DFT results

Crystal & Space group & System & Theory & Remark & V/N [Å3/atom] \\
\hline
TaCuAl & P4/nmm, No. 129 & - & optB86b-vdW & - & 15 \\
Ti4TaW3Al2 & P4mm, No. 99 & - & MACE-MPA-0 (machine-learned potential) & - & 16 \\
Mg8SeSTe6 & Pm, No. 6 & +2% uniaxial deformation along [010] & PET-MAD-S 1.6+D3(BJ) (machine-learned potential) & - & 31 \\
YAuCu & I4mm, No. 107 & - & LDA & - & 18 \\
V3CrSe8 & P-3m1 & - & rVV10 & doubtful & 21 \\
La2Ag2O5 & C2/m & -1.5% biaxial strain in the (100) plane & PBEsol & - & 15 \\
MnGa2Al6 & P-62m, No. 189 & - & PBEsol & - & 15 \\
TiRu2Ni & P4/mmm, No. 123 & - & HSE03 & - & 13 \\